First-principles data

According to transition-state theory on RPBE//r²SCAN+rVV10, the etch step (*Si)2(*SiH)Si(NH2) + H2O(g) + H2O(g) → (*Si)(*SiH)Si(NH2)(OH) + *SiH + H2O(g) (H2O breaking the Si-Si back bond, with a second H2O as the proton's relay) on Si(100)-(2×1) surface with one NH2 and one H per dimer (all NH2 on the same side of the dimer row) (1.18 nm² slab model) (remark: r2SCAN+rVV10 missed its lab check on barriers) has a log10 of the rate constant of crossing the barrier in s⁻¹ (from the adsorbed state, 25 °C) of -22.1.